Computed values

formula, symmetry, case, functional, calculated band gap [eV], expt.
ordered Ba2.5Sr0.5BPO3, P-6m2, -, HISS, 2.8, -
As2O2S, C2/c, -, HSE06 hybrid DFT, 2.7, -
AlSiS, R-3m, pressurized to 1 GPa, PBE0, 2.1, -
CsAgMgTe2, I-4m2, "ε_[100] = -1.5%, uniaxial", v2-sregTM, 1.9, -
SnZrCl6, R-3, -, HSE06 hybrid DFT, 3.2, -
ordered InGaS2.5Se0.5, C2, -, HSE06 hybrid DFT, 1.0, -
Zr3Ag3Cu2, P-62m, -, HSE06 hybrid DFT, 0.0, -
Cu2CdSnSeTe3, Cm, "ε_[010] = +3%, uniaxial", HSE06 hybrid DFT, 0.6, -
K2SrI4, C2/m, -, DD-r²SCANH, 6.2, -
MgZn4S4Se, Imm2, -, HSE06 hybrid DFT, 3.2, -
ordered ScSi0.5Ge0.5Te3, R3, -, rVV10, 0.5, -
omega-columbium, -, "ε_[1-100] = -1.5%, uniaxial", GGA-PBEsol, 0.0, "unstrained Nb (phase not stated): band gap 0 eV (a metal, no gap)"